* the gas-phase insertion SiF4 + SiF2 → SiF3SiF3: ωB97X-D3(BJ) Hirshfeld charge on the Si at the reaction site in the product 0.52 e